Q: What does LAK on r²SCAN geometries give for an O atom (bonded to 3 Ga; 2.87 Å from the defect) at an O vacancy (charge 0; the missing O was bonded to 2 Ga and 2 Zn; nearest metals Ga at 1.5 Å, Ga at 1.7 Å, Zn at 2.5 Å, Zn at 2.6 Å and Ga at 3.3 Å) in amorphous Ga-Zn oxide (Ga:Zn = 5:1) (remark: such values missed their lab check; a learned potential made the glass)?
A: The ¹⁷O quadrupolar coupling constant C_Q is 3.66 MHz.

Q: What does r2SCAN give for an O atom (bonded to 2 In and 2 Ga; 3.60 Å from the defect) at an O vacancy holding two H (charge 0; as two H on metals; the missing O was bonded to 2 In, 1 Ga and 1 Zn; nearest metals Ga at 2.0 Å, In at 2.4 Å, Zn at 2.4 Å, In at 2.5 Å and In at 3.2 Å) in amorphous In-Ga-Zn oxide (In:Ga:Zn = 4:1:1) (remark: such values missed their lab check; a learned potential made the glass)?
A: The ¹⁷O quadrupolar coupling constant C_Q is 2.25 MHz and the EFG tensor asymmetry is 0.67.

Task: estimate the LAK on r²SCAN geometries result for an O atom (bonded to 2 In and 2 Zn at 1.97 to 2.21 Å) in a-InGaZnO4 obtained at a quenching rate of 270 K ps⁻¹ (no defects, quench #4) (remark: such values missed their lab check; a learned potential made the glass).
Answer: ¹⁷O quadrupolar coupling constant C_Q 2.69 MHz

Task: estimate the LAK on r²SCAN geometries result for an O atom (bonded to 2 In and 1 Ga at 1.84 to 2.19 Å) in amorphous In-Ga-Zn oxide (In:Ga:Zn = 2:2:1) (defect-free, quenched sample 5) (remark: such values missed their lab check; a learned potential made the glass).
Answer: ¹⁷O quadrupolar coupling constant C_Q -3.16 MHz

Q: What does LAK on r²SCAN geometries give for an O atom (bonded to 1 In, 1 Ga and 2 Zn; 2.84 Å from the defect) at interstitial H (charge -1; as H on metal; nearest metals Zn at 1.7 Å, Zn at 1.7 Å, Ga at 2.8 Å, Zn at 3.0 Å and In at 3.1 Å) in amorphous In-Ga-Zn oxide (In:Ga:Zn = 5:1:6) (remark: such values missed their lab check; a learned potential made the glass; usually not the lowest form at this charge)?
A: The ¹⁷O quadrupolar coupling constant C_Q is 1.71 MHz.

Task: estimate the LAK on r²SCAN geometries result for an O atom (bonded to 2 In and 1 Ga; 2.65 Å from the defect) at interstitial H (charge -1; as H on metal; nearest metals Zn at 1.6 Å, In at 2.1 Å, Ga at 2.7 Å, Zn at 2.8 Å and In at 3.2 Å) in amorphous indium gallium zinc oxide with an atomic ratio of In:Ga:Zn = 2:1:1 (remark: such values missed their lab check; a learned potential made the glass; usually not the lowest form at this charge).
Answer: ¹⁷O quadrupolar coupling constant C_Q 3.41 MHz

Task: estimate the r2SCAN result for an O atom (bonded to 1 In, 1 Ga and 1 Zn; 3.03 Å from the defect) at interstitial H (charge -1; as H on metal; nearest metals Zn at 1.6 Å, Zn at 1.7 Å, Ga at 2.8 Å, Zn at 3.3 Å and Ga at 3.3 Å) in amorphous indium gallium zinc oxide with an atomic ratio of In:Ga:Zn = 2:1:2 (remark: such values missed their lab check; a learned potential made the glass; usually not the lowest form at this charge).
Answer: ¹⁷O quadrupolar coupling constant C_Q 4.88 MHz and EFG tensor asymmetry 0.28

Q: What does HSE06 on r²SCAN geometries give for an O atom (neighbours Ga at 1.84 Å (which has 4 O), Zn at 1.84 Å (3 O), Zn at 1.90 Å (4 O); 3.41 Å from the defect) at an O vacancy holding one H (charge +1; as H on metal; the missing O was bonded to 4 Zn; nearest metals Zn at 1.7 Å, Zn at 2.1 Å, Zn at 2.8 Å, Zn at 3.2 Å and Zn at 3.6 Å) in amorphous gallium-zinc oxide (1:5 Ga:Zn) (remark: such values missed their lab check; a learned potential made the glass; includes a lasting rearrangement of the glass)?
A: The ¹⁷O quadrupolar coupling constant C_Q is 6.31 MHz and the EFG tensor asymmetry is 0.14.